Computed values

| formula | symmetry | case | method | remark | result |
|---|---|---|---|---|---|
| Tl primary knock-on atom in InP strained by −1.6% | - | - | GGA-PBEsol | - | energy of the Frenkel pair 4.65 eV; pair's relaxation volume -12.8 Å³ |
| (001) tetragonal ThOsIrSiP surface | P4/nmm | - | PET-MAD, on structures that it relaxed and DFT didn't | on the Th side of (001), with the saddle 0.74 eV below the gas | barrier to splitting gaseous N2 by a learned potential, which relaxed the structures 0.00 eV |
| (001) tetragonal intermetallic CsCu4Au4 surface | P4/mmm | alternate slab termination | GGA-PBE | - | surface energy 0.46 J/m² |
| UB2O6 | C2/c | (001) surface | r2SCAN+rVV10 | - | surface energy 0.21 J/m² |